According to r²SCAN, monoclinic Ga12Si36C36PN11 (space group Cm, no. 8) has a net magnetization of 0.00 Bohr magnetons per atom.
According to r²SCAN, Ba6NpO8 (space group Fm-3m) (remark: the magnetic order is undecided) has a largest atomic magnetic moment of 2.58 μB and a net magnetization of 0.00 T.
At the G₀W₀@r2SCAN (with r2SCAN's spin-orbit coupling added) level, orthorhombic NaTaO3 (space group Pnma, no. 62) shows a calculated minimum direct band gap (G0W0+SOC) of 4.51 eV and a calculated ΔE_g (direct minus fundamental, SOC-corrected G0W0) of 0.00 eV.
At the r²SCAN level, cubic Y15WAu16 (space group Fm-3m, no. 225) shows a mean atomic volume of 22.6 Å³ per atom.